DFT results

PBEsol predicts that NiPTi4 in #124 (biaxially strained by +0.75% in the (100) plane) has a density of states within about 0.4 eV of the Fermi level of 1.030 states/eV per atom and an energy relative to the unstrained cell of 0.953 meV/atom. LDA gives C5W6 in #12 (+1.5% strain along [100], no Poisson relaxation) a density of states within about 0.4 eV of the Fermi level of 0.347 states/eV per atom and a uniaxial stress, positive in tension of 9.849 GPa. r2SCAN predicts that TaVSi4 in P6222 has a density of states within about 0.4 eV of the Fermi level of 0.369 states/eV per atom and an energy relative to the P2 order of 7.423 meV/atom. r2SCAN predicts that TaV3O8 in Amm2 (-0.5% uniaxial strain along [010]) has a density of states within about 0.4 eV of the Fermi level of 0.298 states/eV per atom, a spin polarisation near the Fermi level of 99.90 % and a largest spin moment on one atom of 1.691 μB.